First-principles data

Within transition-state theory on rev-vdW-DF2//r2SCAN+rVV10, the reaction H2 → H* + H* on TiC (100), bare (surface cell area 1.21 nm², p = 10 Pa) (remark: r2SCAN+rVV10 missed its lab check on barriers; the product can fall back, so it assumes a further step that takes 1 s) is found to have a log10 of the site-normalised net rate (s⁻¹) at 150 °C, parallel reactions not considered of -5.4, a log10 of the site-normalised net rate (s⁻¹) at 250 °C, parallel reactions not considered of -3.8, a log10 of the site-normalised net rate (s⁻¹) at 350 °C, parallel reactions not considered of -3.3 and a log10 of the site-normalised net rate (s⁻¹) at 450 °C, parallel reactions not considered of -3.9.